With transition-state theory on optB88-vdW//r²SCAN+rVV10, we obtain for the reaction [C4H12NSi]* + Ru(tmm)(CO)3 → [C4H12NSi]Ru(tmm)(CO)2* + CO (Ru(tmm)(CO)3 = tricarbonyl(trimethylenemethane)ruthenium) at a full inhibitor layer of bis(dimethylamino)dimethylsilane (bound by SiMe2(NMe2)2 + H* → SiC4H12N* + C2H7N; 0.7 per nm²) on methylated amorphous SiO2 with 2.8 × 10¹⁴ Si-CH3/cm² and 1.4 × 10¹⁴ OH/cm² (SiOCH model) (supercell area 1.45 nm², p_gas = 10 Pa) (remark: not checked against measurements; an unconfirmed saddle; one patch of a glass that a learned potential made; the slab may have a lower form; with estimated vibrations) a log10 of the net rate per site in s⁻¹, ignoring competing reactions (150 °C) of -15.3, a log10 of the net rate per site in s⁻¹, ignoring competing reactions (250 °C) of -12.5 and a log10 of the net rate per site in s⁻¹, ignoring competing reactions (350 °C) of -10.6.
Calculations on the reaction Ru(tmm)(CO)3 → Ru(tmm)(CO)2* + CO* (Ru(tmm)(CO)3 = tricarbonyl(trimethylenemethane)ruthenium) at a full inhibitor layer of butanethiol (bound by BuSH → C4H9S* + ½ H2; 5.6 per nm²), less one molecule per cell, on clean TiN (100) facet (supercell area 1.78 nm², p_gas = 10 Pa) with transition-state theory on rev-vdW-DF2//r²SCAN+rVV10 (remark: not checked against measurements; a structure isn't fully relaxed; an upper limit; from a constrained structure, not a true saddle; the final products' energy is unknown; the inhibitors move aside, over an unknown barrier; the reference layer relaxed to a lower form; the true top may be higher; with estimated vibrations) yield a log10 of the net rate per site in s⁻¹, ignoring competing reactions (150 °C) of -32.1, a log10 of the net rate per site in s⁻¹, ignoring competing reactions (250 °C) of -26.4 and a log10 of the net rate per site in s⁻¹, ignoring competing reactions (350 °C) of -22.5.
With transition-state theory on r²SCAN+rVV10, we obtain for the reaction ZnEt2 → ZnEt* + Et* (ZnEt2 = diethylzinc) at a full inhibitor layer of (dimethylamino)trimethylsilane (bound by SiMe3(NMe2) → SiC5H14N* + ½ H2; 2.0 per nm²), less one molecule per cell, on clean Mo(110) (supercell area 1.54 nm², p_gas = 10 Pa) (remark: not checked against measurements; from a constrained structure, not a true saddle; with estimated vibrations) a log10 of the net rate per site in s⁻¹, ignoring competing reactions (150 °C) of 4.4, a log10 of the net rate per site in s⁻¹, ignoring competing reactions (250 °C) of 4.3 and a log10 of the net rate per site in s⁻¹, ignoring competing reactions (350 °C) of 4.3.
Calculations on the reaction [CH2O3S]H* + RuO4 → [CH2O3S]ORuO2(OH)* at a full inhibitor layer of methanesulfonic acid (bound by MeSO3H + NH2* → CH3SO3* + NH3; 3.4 per nm²), less one molecule per cell, on amorphous Si3N4 with 4.3 NH2 and 4.3 NH per nm² (1.16 nm² cell, gas at 10 Pa) with transition-state theory on HSE06-D3(BJ)//r²SCAN+rVV10 (remark: not checked against measurements; an unconfirmed saddle; its edge-sharing tetrahedra may be unusually reactive; one patch of a glass that a learned potential made; the slab has a lower form; with estimated vibrations) yield a log10 of the net rate per site in s⁻¹, ignoring competing reactions (150 °C) of -6.4, a log10 of the net rate per site in s⁻¹, ignoring competing reactions (250 °C) of -5.1 and a log10 of the net rate per site in s⁻¹, ignoring competing reactions (350 °C) of -4.3.
With transition-state theory on ωB97M-V//r²SCAN+rVV10, we obtain for the reaction O-H* + HfCp2Cl2 → O-Hf(C5H5)Cl2* + CpH (HfCp2Cl2 = dichlorobis(cyclopentadienyl)hafnium) at a full inhibitor layer of (dimethylamino)trimethylsilane (bound by SiMe3(NMe2) + H* → SiC3H9* + C2H7N; 2.5 per nm²), less one molecule per cell, on amorphous HfO2 with 6.7 OH per nm² (1.19 nm² cell, gas at 10 Pa) (remark: not checked against measurements; from a constrained structure, not a true saddle; one patch of a glass that a learned potential made; other bonds change too; with estimated vibrations) a log10 of the net rate per site in s⁻¹, ignoring competing reactions (150 °C) of -18.2, a log10 of the net rate per site in s⁻¹, ignoring competing reactions (250 °C) of -15.0 and a log10 of the net rate per site in s⁻¹, ignoring competing reactions (350 °C) of -12.9.
With transition-state theory on optB88-vdW//r²SCAN+rVV10, we obtain for the reaction [C4H10O3P]H* + HfCl4 → [C4H10O3P]HfCl3* + HCl at a full inhibitor layer of butylphosphonic acid (bound by BuPO3H2 → PC4H10O3* + ½ H2; 5.7 per nm²), less one molecule per cell, on clean Ru(0001) (supercell area 1.57 nm², p_gas = 10 Pa) (remark: not checked against measurements; from a constrained structure, not a true saddle; the reference layer relaxed to a lower form; the top may be a constrained point on the way into the layer; with estimated vibrations) a log10 of the net rate per site in s⁻¹, ignoring competing reactions (150 °C) of -17.9, a log10 of the net rate per site in s⁻¹, ignoring competing reactions (250 °C) of -14.4 and a log10 of the net rate per site in s⁻¹, ignoring competing reactions (350 °C) of -12.0.
Calculations on the reaction [C4H4N]* + MoCl5 → Cl* + [C4H4N]MoCl4 at a full inhibitor layer of pyrrole (bound by pyrrole + OH* → C4H4N* + H2O; 2.7 per nm²), less one molecule per cell, on amorphous Al2O3 with 7.2 OH per 100 Å² of surface (supercell area 1.11 nm², p_gas = 10 Pa) with transition-state theory on optB88-vdW//r²SCAN+rVV10 (remark: not checked against measurements; from a constrained structure, not a true saddle; in the adsorbed product the ligand only bridges to the surface; one patch of a glass that a learned potential made; the slab has a lower form; with estimated vibrations) yield a log10 of the net rate per site in s⁻¹, ignoring competing reactions (250 °C) of 1.7, a log10 of the net rate per site in s⁻¹, ignoring competing reactions (400 °C) of 4.0 and a log10 of the net rate per site in s⁻¹, ignoring competing reactions (550 °C) of 4.0.
With transition-state theory on rev-vdW-DF2//r²SCAN+rVV10, we obtain for the reaction Ru(tmm)(CO)3 → Ru(tmm)(CO)2* + CO* (Ru(tmm)(CO)3 = tricarbonyl(trimethylenemethane)ruthenium) at a full inhibitor layer of acetylacetone (enol) (bound by Hacac → C5H7O2* + ½ H2; 2.7 per nm²), less one molecule per cell, on clean Co(0001) (supercell area 1.47 nm², p_gas = 10 Pa) (remark: not checked against measurements; a higher saddle may lie on the way; from a constrained structure, not a true saddle; the product can fall back, so it assumes a further step that takes 1 s; with estimated vibrations) a log10 of the net rate per site in s⁻¹, ignoring competing reactions (150 °C) of -5.8, a log10 of the net rate per site in s⁻¹, ignoring competing reactions (250 °C) of -4.9 and a log10 of the net rate per site in s⁻¹, ignoring competing reactions (350 °C) of -4.3.
With transition-state theory on HSE06-D3(BJ)//r²SCAN+rVV10, we obtain for the reaction CoCp2 → C10H9Co* + H* (by C-H scission; CoCp2 = bis(cyclopentadienyl)cobalt) on OH-covered Cu2O(100) (5.6 bridging OH per nm²), a model for native Cu oxide (supercell area 1.43 nm², p_gas = 10 Pa) (remark: r2SCAN+rVV10 missed its lab check on sticking probabilities; a by-product's leaving isn't counted; a higher saddle may lie on the way; the product can fall back, so it assumes a further step that takes 1 s; with estimated vibrations) a log10 of the net rate per site in s⁻¹, ignoring competing reactions (150 °C) of -8.3, a log10 of the net rate per site in s⁻¹, ignoring competing reactions (250 °C) of -6.9, a log10 of the net rate per site in s⁻¹, ignoring competing reactions (350 °C) of -7.0 and a log10 of the net rate per site in s⁻¹, ignoring competing reactions (450 °C) of -7.9.
With transition-state theory on optB88-vdW//r²SCAN+rVV10, we obtain for the reaction Ru(tmm)(CO)3 → Ru(tmm)(CO)3* (between the inhibitors; Ru(tmm)(CO)3 = tricarbonyl(trimethylenemethane)ruthenium) at a full inhibitor layer of (dimethylamino)trimethylsilane (bound by SiMe3(NMe2) → SiC5H14N* + ½ H2; 2.0 per nm²) on clean W(110) (supercell area 1.48 nm², p_gas = 10 Pa) (remark: not checked against measurements; from a constrained structure, not a true saddle; the top may be a constrained point on the way into the layer; with estimated vibrations) a log10 of the net rate per site in s⁻¹, ignoring competing reactions (150 °C) of -17.4, a log10 of the net rate per site in s⁻¹, ignoring competing reactions (250 °C) of -14.4 and a log10 of the net rate per site in s⁻¹, ignoring competing reactions (350 °C) of -12.3.
Calculations on the reaction O-H* + Mo(NtBu)2(NMe2)2 → O-Mo(NtBu)2(NMe2)* + HNMe2 (Mo(NtBu)2(NMe2)2 = bis(tert-butylimido)bis(dimethylamido)molybdenum) on hydroxylated m-ZrO2(-111) with 4.5 × 10¹⁴ bridging OH/cm² (supercell area 1.33 nm², p_gas = 10 Pa) with transition-state theory on HSE06-D3(BJ)//r²SCAN+rVV10 (remark: r2SCAN+rVV10 missed its lab check on sticking probabilities; a lower path may exist; includes a rearrangement of the surface) yield a log10 of the net rate per site in s⁻¹, ignoring competing reactions (150 °C) of 3.3, a log10 of the net rate per site in s⁻¹, ignoring competing reactions (250 °C) of 4.1, a log10 of the net rate per site in s⁻¹, ignoring competing reactions (350 °C) of 4.0 and a log10 of the net rate per site in s⁻¹, ignoring competing reactions (450 °C) of 3.1.